Simulation summary

DFT (r2SCAN) gives Sc6IrSe2 [P-62m, No. 189] a mean Bader charge on scandium atoms of 1.24 e, a mean Bader charge on iridium atoms of -3.80 e and a mean Bader charge on selenium atoms of -1.82 e. DFT (r2SCAN) gives CrGe2 [Pnma] a mean Bader charge on chromium atoms of 0.69 e and a mean Bader charge on germanium atoms of -0.35 e.